Simulation summary

According to LDA, Sn substituting for B in a sheet of BN (1 in 16) (remark: doubtful) has an EA of 5.1 eV. At the revPBE level, Cu3Sn (space group Pmmn) (remark: doubtful: it includes the strain energy of another functional's geometry) shows an E$_{form}$ of 0.0 eV per atom. As measured, Cu3Sn (Pmmn) has a formation enthalpy of -32.8 kJ/mol (orthorhombic Cu3Ti type).